K5Na3O4 (P-43m) by PBE (remark: doubtful: the cell and its end members may not have kept one structure) => energy of mixing from Na2O and K2O in the Fm-3m structure 65.45 meV/atom
K7NaO4 (P-43m) by PBE (remark: doubtful: the cell and its end members may not have kept one structure) => energy of mixing from Na2O and K2O in the Fm-3m structure 25.55 meV/atom